{"compound": "O5V2", "space_group": "Pnma, #62", "system": "scheme: MBD-FI, parts: layers", "method": "HSE06+MBD-FI (on r2SCAN+U+rVV10's structures)", "interlayer binding energy (HSE06+MBD-FI) [meV/Å²]": 12.9}
{"compound": "CaH6N2O6P2", "space_group": "P-3, #147", "system": "scheme: MBD-FI, parts: layers", "method": "HSE06+MBD-FI (on r2SCAN+rVV10's structures)", "interlayer binding energy (HSE06+MBD-FI) [meV/Å²]": 110.3}